DFT results

DFT-HSE06 predicts that a two-dimensional structure of CrLiBr4 in P2/m (3-layer) has an IP of 7.3 eV.
DFT-HSE06 predicts that Sn2CeMg in I-42m has a magnetic moment of 0.3 μB/atom.
DFT-r2SCAN predicts that Ga on the Al site (site 2 of 5) in Al5InP2Sb4 in Cm (with 20% gallium) has a computed width of the largest electronic gap close to E_F of 0.263 eV and a computed ε(lowest unoccupied) − ε(highest occupied) of 0.263 eV.
HSEsol predicts that ordered RuGe0.5Si0.5 in Fm-3m has a density of states within about 0.2 eV of the Fermi energy of 0.123 states/eV per atom.